Simulation summary

stepped Nb(110) surface with a single Mg adatom at a close-packed step by transition-state theory on r2SCAN+rVV10 with PBEsol's prefactor (remark: this method missed its lab check on barriers; the slab's magnetism may be an artefact; only a scale, as the barrier is under 3 kT) => rate per path of hopping along the step's foot (250 °C) 1.2e+11 s⁻¹, rate per path of hopping along the step's foot (400 °C) 2.4e+11 s⁻¹